First-principles data

With r²SCAN, we obtain for a 2D slab of ordered Mg₀.₅Zn₀.₅Cl₂ an electron affinity χ of 3.1 eV. With LDA, we obtain for a 2D slab of ordered In₀.₇₅Ga₀.₂₅Te (remark: doubtful) an electron affinity χ of 4.2 eV. With GGA-PBE, we obtain for a 2D slab of ordered SnS₀.₅Se₁.₅ (remark: doubtful) an electron affinity χ of 5.5 eV. With r²SCAN, we obtain for a 2D slab of ZrSeTe (remark: doubtful) an electron affinity χ of 5.3 eV. Calculations on a 2D slab of ordered VS₁.₅Se₀.₅ with r²SCAN (remark: doubtful) yield an electron affinity χ of 5.5 eV. Calculations on a sheet of InGaS2 with GGA-PBE (remark: doubtful) yield an electron affinity χ of 4.7 eV. Calculations on a sheet of Sb2S3 with LDA yield an electron affinity χ of 5.2 eV. With r²SCAN, we obtain for a 2D slab of SnZrS₄ an electron affinity χ of 6.3 eV. Calculations on a 2D slab of CdTeMoO₆ (uniaxial strain of +1.5% in the sheet plane, transverse to the shortest primitive vector) with PBE0@PBE yield an electron affinity χ of 3.9 eV. Calculations on a 2D slab of As₂Te₂Se with revPBE yield an electron affinity χ of 3.9 eV. Calculations on a 2D slab of MgO with HSE yield an electron affinity χ of 1.5 eV. With r²SCAN, we obtain for a 2D slab of Mg₂CaBr₆ an electron affinity χ of 2.4 eV. With PBE0@PBE, we obtain for a 2D slab of ordered W₀.₅Mo₀.₅S₂ an electron affinity χ of 3.5 eV. With HSE, we obtain for a sheet of Zn3CdBr8 an electron affinity χ of 3.1 eV. Calculations on a 2D slab of ZrSnF₆ (under an in-plane biaxial strain of +0.5%) with GGA-PBEsol yield an electron affinity χ of 2.0 eV. Calculations on a 2D slab of BiSb₃Te₆ with HSE06@PBE yield an electron affinity χ of 4.0 eV. Calculations on a sheet of InSbSeTe2 (+6% biaxial strain in its plane) with r²SCAN (remark: doubtful) yield an electron affinity χ of 5.2 eV. With GGA-PBEsol, we obtain for a 2D slab of SnS an electron affinity χ of 3.2 eV. With PBE+SOC, we obtain for a 2D slab of ordered Cd₀.₅Zn₀.₅F₂ an electron affinity χ of 4.7 eV. Calculations on a 2D slab of InS with PBE+D4 yield an electron affinity χ of 4.7 eV. Calculations on a 2D slab of ordered Hf₀.₅Ti₀.₅S₂ with optB86b-vdW yield an electron affinity χ of 5.8 eV. With GGA-PBEsol, we obtain for a 2D slab of SnHfS₄ (using the HfSnSe₄ cell parameters) an electron affinity χ of 6.3 eV. With r²SCAN, we obtain for a 2D slab of GeSe (uniaxially strained by +2.25% along a shortest lattice vector) an electron affinity χ of 3.5 eV. With GGA-PBE, we obtain for a sheet of GaTe (on the lattice of GaSe) an electron affinity χ of 3.7 eV. With GGA-PBE, we obtain for a 2D slab of ordered SnS₀.₅Se₀.₅ (uniaxially strained by +1.2% along a shortest lattice vector) (remark: doubtful) an electron affinity χ of 3.5 eV. With HSE, we obtain for a sheet of MoSSe (+2.4% uniaxial strain along a shortest lattice vector) (remark: doubtful) an electron affinity χ of 3.8 eV. With GGA-PBEsol, we obtain for a 2D slab of MoV₂O₈ (uniaxially strained by +0.5% along a shortest lattice vector) (remark: doubtful) an electron affinity χ of 7.2 eV. Calculations on a 2D slab of GeSb₂Te₄ with r²SCAN yield an electron affinity χ of 4.2 eV. With GGA-PBEsol, we obtain for a 2D slab of MoS₂ (uniaxially strained by +1.5% along a shortest lattice vector) (remark: doubtful: the k-points may have missed a band edge, or a crossing of bands) an electron affinity χ of 4.3 eV. Calculations on a sheet of CrGeTe3 with LDA yield an electron affinity χ of 4.9 eV. Calculations on a sheet of InTe with GGA-PBE yield an electron affinity χ of 3.9 eV. Calculations on a 2D slab of SnSb₂Te₄ (under an in-plane biaxial strain of -1.5%) with GGA-PBE yield an electron affinity χ of 4.1 eV.